PBE0-D3(BJ) on r²SCAN+rVV10 geometries gives one Ne atom in non-crystalline Ta2O5 (at one cell's bottleneck, in a ring of 5 Ta and 5 O atoms, centred 1.72 Å from the nearest atom of the undisturbed glass, closest contact Ne to O 2.23 Å) (remark: not checked against measurements; a learned potential made the glass; the top is approximate, as no saddle converged) a barrier to permeation (highest point of the easiest path through the glass, relative to the free gas) of 1.48 eV and a barrier to diffusion (highest point of the easiest path through the glass, relative to the lowest site) of 1.46 eV.